Compound, Symmetry, System, Functional, Remark, Result
K6NCl3, Fm-3m, -, PBEsol+D3, -, min. optical phonon freq. at Γ (imag. as negative) -71.92 1/cm
HgZnSTe, Pmm2, -0.8% biaxial strain in the (001) plane, PET-OMat-S+D3(BJ) (machine-learned potential), -, min. optical phonon freq. at Γ (imag. as negative) 25.51 1/cm
Sr3Nb2ZrO9, P-3m1, -, SevenNet-l3i5 (machine-learned potential), -, min. optical phonon freq. at Γ (imag. as negative) -64.02 1/cm
MoGeO4, I-4m2, -, PET-OMAD-S (machine-learned potential), -, min. optical phonon freq. at Γ (imag. as negative) 162.4 1/cm
Nb2S5, Pbam, -, PET-MAD-S 1.6 (machine-learned potential), -, min. optical phonon freq. at Γ (imag. as negative) -33.68 1/cm
α-Zr, P63/mmc, -, PBEsol, -, min. optical phonon freq. at Γ (imag. as negative) 68.21 1/cm
GaSc4N5, I4/m, -, PBEsol, -, min. optical phonon freq. at Γ (imag. as negative) 102.0 1/cm; average electronic part of the relative permittivity 10.68; n_∞ (orientational average) 3.267
frankdicksonite (BaF2), -, -, r2SCAN+D3(BJ), doubtful, min. optical phonon freq. at Γ (imag. as negative) 195.9 1/cm
rock salt SrTe, -, +0.8% biaxial strain in the (001) plane, PBEsol, -, min. optical phonon freq. at Γ (imag. as negative) 114.7 1/cm
Zr3GeO8, Cmmm, -, PBEsol, -, min. optical phonon freq. at Γ (imag. as negative) 60.28 1/cm
Ge7C3, Imm2, -, GFN1-xTB (tight binding), -, min. optical phonon freq. at Γ (imag. as negative) 46.39 1/cm
In5GaP6, P3m1, -, PET-OMat-S+D3(BJ) (machine-learned potential), -, min. optical phonon freq. at Γ (imag. as negative) 33.29 1/cm